{"formula": "C replacing O, plus added H, near the interface of an amorphous Al2O3 layer on amorphous InGa3Zn2O8", "case": "1.0 Å deep in a-InGa3Zn2O8, measured from interface 1", "xc": "DFT-r2SCAN", "remark": "one site in one model; includes a wider rearrangement of the stack; the passivant doesn't stay bonded at the defect; not checked against measurements", "binding energy (positive if bound) relative to a free H atom (charge +1 before and after) [eV]": 2.85}
{"formula": "complex of hydrogen with silicon-site sulfur close to where Si4O5N2 meets (001)-oriented Si", "case": "z = 2.9 Å into Si, with z = 0 at interface 1", "xc": "DFT-r2SCAN", "remark": "one site in one model; not checked against measurements", "binding energy (positive if bound) relative to a free H atom (charge +1 before and after) [eV]": 2.94, "binding energy (positive if bound) relative to a free H atom (charge 0 before and after) [eV]": 2.83, "binding energy (positive if bound) relative to a free H atom (Fermi level at the VBM of Si) [eV]": 2.94, "binding energy (positive if bound) relative to a free H atom (Fermi level at mid-gap of Si) [eV]": 2.94, "binding energy (positive if bound) relative to a free H atom (Fermi level at the CBM of Si) [eV]": 2.83}
{"formula": "N replacing O, plus added H, near the interface of an amorphous SiO2 layer on amorphous InGaZnO4", "case": "1.3 Å deep in a-InGaZnO4, measured from interface 1", "xc": "DFT-HSE06", "remark": "one site in one model; includes a wider rearrangement of the stack; the passivant doesn't stay bonded at the defect; an unsure charge correction; not checked against measurements", "binding energy (positive if bound) relative to a free H atom (charge +3 before and after) [eV]": 3.53}
{"formula": "nitrogen vacancy with an added hydrogen atom near the interface of Al2O3 deposited on GaN(0001)", "case": "in the GaN, 6.2 Å away from interface 2 with Al2O3, nitrogen face (000-1)", "xc": "DFT-HSE06", "remark": "one site in one model; not checked against measurements", "binding energy (positive if bound) relative to a free H atom (charge +1 before and after) [eV]": 1.22, "binding energy (positive if bound) relative to a free H atom (charge 0 before and after) [eV]": 2.27, "binding energy (positive if bound) relative to a free H atom (Fermi level at the CBM of GaN) [eV]": 2.16}
{"formula": "nitrogen vacancy with an added hydrogen atom near the interface of Si3N4 deposited on the polar faces of GaN", "case": "1.2 Å deep in a-Si3N4 on Ga-face GaN (0001), interface 1", "xc": "DFT-HSE06", "remark": "one site in one model; not checked against measurements", "binding energy (positive if bound) relative to a free H atom (charge +1 before and after) [eV]": 2.11, "binding energy (positive if bound) relative to a free H atom (charge 0 before and after) [eV]": 3.00, "binding energy (positive if bound) relative to a free H atom (Fermi level at the CBM of GaN) [eV]": 2.68}
{"formula": "O on N's site with added H near the interface of Si3N4 on the polar faces of Al0.25Ga0.75N", "case": "in Al0.25Ga0.75N, 4.1 Å from the metal-polar Al0.25Ga0.75N(0001)/Si3N4 interface (no. 1)", "xc": "HISS", "remark": "one site in one model; not checked against measurements", "binding energy (positive if bound) relative to a free H atom (charge +1 before and after) [eV]": -0.25}
{"formula": "an O dangling bond (backed by one Si) with added H near the interface of SiO2 on 3C-SiC(001)", "case": "3.6 Å into the amorphous SiO2 from interface 1", "xc": "DFT-HSE06", "remark": "one site in one model; a lower structure may be missing; this method missed its lab check", "binding energy (positive if bound) relative to a free H atom (charge 0 before and after) [eV]": 5.54, "binding energy (positive if bound) relative to a free H atom (Fermi level at the VBM of 3C-SiC) [eV]": 5.54, "binding energy (positive if bound) relative to a free H atom (Fermi level at mid-gap of 3C-SiC) [eV]": 5.54}
{"formula": "O-deficient site (V_O) with added H close to the a-La2O3/a-SiO2 interface", "case": "2.4 Å deep in a-La2O3, measured from interface 1", "xc": "DFT-r2SCAN", "remark": "one site in one model; not checked against measurements", "binding energy (positive if bound) relative to a free H atom (charge +1 before and after) [eV]": 3.43, "binding energy (positive if bound) relative to a free H atom (charge 0 before and after) [eV]": 3.32}
{"formula": "C replacing O, plus added H, near the interface of an amorphous Al2O3 layer on amorphous InGaZn4O7", "case": "0.3 Å deep in a-Al2O3, measured from interface 1", "xc": "DFT-HSE06", "remark": "one site in one model; includes a wider rearrangement of the stack; not checked against measurements", "binding energy (positive if bound) relative to a free H atom (charge +4 before and after) [eV]": 1.80, "binding energy (positive if bound) relative to a free H atom (charge +3 before and after) [eV]": 2.99, "binding energy (positive if bound) relative to a free H atom (charge +2 before and after) [eV]": 1.66, "binding energy (positive if bound) relative to a free H atom (Fermi level at the CBM of amorphous InGaZn4O7) [eV]": 2.93}
{"formula": "N on Si's site with added H near the interface of pseudomorphic Si0.75Ge0.25 on Si(001)", "case": "z = 7.9 Å into Si0.75Ge0.25, with z = 0 at interface 1", "xc": "DFT-r2SCAN", "remark": "one site in one model; not checked against measurements", "binding energy (positive if bound) relative to a free H atom (charge +1 before and after) [eV]": 2.25, "binding energy (positive if bound) relative to a free H atom (charge -1 before and after) [eV]": 2.11}
{"formula": "gallium dangling bond back-bonded to three N atoms with an H atom added, near the interface of SiO2 on the polar faces of GaN", "case": "in the GaN, 0.6 Å away from interface 1 with SiO2, gallium face (0001)", "xc": "DFT-HSE06", "remark": "one site in one model; a lower structure may be missing; not checked against measurements", "binding energy (positive if bound) relative to a free H atom (Fermi level at mid-gap of GaN) [eV]": 1.96, "binding energy (positive if bound) relative to a free H atom (Fermi level at the CBM of GaN) [eV]": 3.29}
{"formula": "C replacing O, plus added H, near the interface of an amorphous HfO2 layer on amorphous InGaZnO4", "case": "1.0 Å deep in a-InGaZnO4, measured from interface 2", "xc": "DFT-r2SCAN", "remark": "one site in one model; the passivant doesn't stay bonded at the defect; includes a wider rearrangement of the stack; not checked against measurements", "binding energy (positive if bound) relative to a free H atom (charge +4 before and after) [eV]": 1.86}
{"formula": "Si dangling bond backed by N_2O, with added H, in the interface region of Si2N2O on a Si(001) substrate", "case": "3.4 Å deep in a-Si2N2O, measured from interface 2", "xc": "DFT-r2SCAN", "remark": "one site in one model; a lower structure may be missing; not checked against measurements", "binding energy (positive if bound) relative to a free H atom (Fermi level at mid-gap of Si) [eV]": 2.72, "binding energy (positive if bound) relative to a free H atom (Fermi level at the CBM of Si) [eV]": 3.10}
{"formula": "V_O + H near the interface of m-HfO2(001) on amorphous SiO2", "case": "0.6 Å deep in a-SiO2, measured from interface 1", "xc": "HISS", "remark": "one site in one model; its rebonding leaves an atom further out short of a bond; not checked against measurements", "binding energy (positive if bound) relative to a free H atom (charge -1 before and after) [eV]": 2.80, "binding energy (positive if bound) relative to a free H atom (Fermi level at the CBM of monoclinic HfO2) [eV]": 2.80}